First-principles data

| Crystal | Case | Theory | Remark | Result |
|---|---|---|---|---|
| (101)-oriented alpha-cristobalite SiO2 with 4.9 Q3 Si-OH surface sites per nm² | band of the Si-O stretch of OH bonded to Si (mixed with the bend of OH bonded to Si; motion of the slab's own bonds; the lower in wavenumber of 2 such; 2 modes per cell) at the reacting site before the step O-SiMe3* + SiH2(NEt2)2 → O-SiH2(NEt2)* + SiMe3(NEt2) (earlier: SiMe3(NMe2) binds at O-H and loses NMe2 as HNMe2), 1.6 nm² surface cell | GGA-PBEsol | not checked against measurements; rough, from few k-points | IR band intensity per simulation cell (sum over both field directions parallel to the surface) 300 km/mol |
| clean Ir(111) surface | band of the antisymmetric deformation of CH3 bonded to Ga (mixed with the antisymmetric deformation of CH3 bonded to Ir; 4 modes per cell) at the reacting site after the step GaMe3 → GaMe2* + Me*, 1.0 nm² surface cell | rev-vdW-DF2 | not checked against measurements; the product may have lower forms | infrared band strength per cell for out-of-plane polarisation 0.2 km/mol |
| clean Ru(0001) surface | band of the antisymmetric deformation of CH3 bonded to N (mixed with the umbrella of CH3 bonded to N; the higher in wavenumber of 2 such; 2 modes per cell) at the reacting site before the step NMe2* + H* → HNMe2 (earlier: HNMe2 dissociates at a bond to H), 1.0 nm² surface cell | rev-vdW-DF2 | not checked against measurements | infrared band strength per cell for out-of-plane polarisation 3.2 km/mol |
| β-Si3N4(0001) with NH2 and NH coverages of 6.0 and 6.0 nm⁻² | band of the scissor of BH2 bonded to B and N (2 modes per cell) at the reacting site after the step N-H* + B2H6 → N-B2H5* + H2, 1.5 nm² surface cell | r²SCAN+rVV10 | not checked against measurements; the product may have lower forms | infrared band strength per cell for out-of-plane polarisation 7.7 km/mol |
| (0001)-oriented α-Al2O3 with a hydroxylated surface (15.3 bridging OH sites/nm²) | band of the C-C stretch of CH bonded to two C and Ru (mixed with the bend of CH bonded to two C and Ru; the lower in wavenumber of 2 such; 2 modes per cell) at the reacting site after the step O-H* + Ru(EtCp)2 → O-Ru(EtCp)* + EtCpH, 1.4 nm² surface cell | GGA-PBEsol | not checked against measurements; the product may have lower forms; rough, from few k-points | IR band intensity per simulation cell (sum over both field directions parallel to the surface) 0.5 km/mol |
| Si(001)-(2×1) surface terminated with hydrogen except at the reaction site | band of the Si-H stretch of SiH bonded to Cl and two Si (one mode per cell) at the reacting site before the step Cl* + H* → HCl(g) (with both atoms from the first of two neighbouring top atoms that aren't dimerised (SiH-Cl and SiH-H); each site atom also has an outer H), 2.4 nm² surface cell | GGA-PBEsol | not checked against measurements | infrared band strength per cell for out-of-plane polarisation 0.0 km/mol |
| amorphous InGaZnO4 with 6.9 OH per nm² | band of the antisymmetric deformation of SiH3 bonded to O (mixed with the umbrella of SiH3 bonded to O; Si-O stretch of O bonded to Ga and Si; the higher in wavenumber of 2 such; one mode per cell) at the reacting site before the step O-SiH3* + H2O → O-SiH2(OH)* + H2 (earlier: SiH3(NiPr2) binds at O-H and loses NiPr2 as HNiPr2), 1.2 nm² cell | GGA-PBEsol | not checked against measurements; one small patch, and a learned potential made the glass | infrared band strength per cell for out-of-plane polarisation 8.3 km/mol |
| hydroxylated monoclinic HfO2(-111), with 2.3 terminal OH and 2.3 bridging OH per nm² | band of the umbrella of CH3 bonded to In (2 modes per cell) at the reacting site after the step O-H* + InMe3 → O-InMe2* + CH4, 1.3 nm² cell | r²SCAN+rVV10 | not checked against measurements; noisy force constants; the product may have lower forms | infrared band strength per cell for out-of-plane polarisation 1.6 km/mol |
| clean Mo(110) surface | band of the wag of CH2 bonded to C and three Mo (one mode per cell) at the reacting site before the step Et* → CH2=CH2* + H* (earlier: Et is adsorbed alone), 1.1 nm² surface cell | r²SCAN+rVV10 | not checked against measurements | infrared band strength per cell for out-of-plane polarisation 1.7 km/mol |
| Ge(100)-(2×1), with one OH and one H on each dimer, and every OH on the same side of the row | band of the Ge-O stretch of OH bonded to Ge (3 modes per cell) at the reacting site before the step O-H* + Hf(NEtMe)4 → O-Hf(NEtMe)3* + HNEtMe, 1.3 nm² cell | GGA-PBEsol | not checked against measurements | infrared band strength per cell for out-of-plane polarisation 71 km/mol |